Computed values

PdRh2Al3 (P-3m1, #164) was studied in TM (remark: doubtful: the cell and its end members may not have kept one structure), where its energy of mixing from RhAl and PdAl in the Pm-3m structure equals 46.93 meV/atom.